Computed values

Ca₂In₂S₅ (P3̄m1), nanosheet, 1 layer thick by HSE06+D3 -> calculated smallest direct gap 1.924 eV, hole mass (harmonic mean over directions) 0.510 m_e
Ni₂AgSn₄ (0001) surface (R3̄m), 8.8 Å thin film by DFT-r2SCAN -> density of states within about 0.2 eV of the Fermi level 0.689 states/eV per atom
Ni₈Ge (I4/mmm), point defect Fe_Ni (next to 1 Ge and 11 Ni), 1/24 substitution by r²SCAN+rVV10 (remark: doubtful: it includes the strain energy of another functional's geometry) -> substitution energy -0.21 eV
BaMgCu₂ (112̄0) surface (R3̄m), 4.5 Å thin film by DFT-HSE06 -> calculated band gap 0.00 eV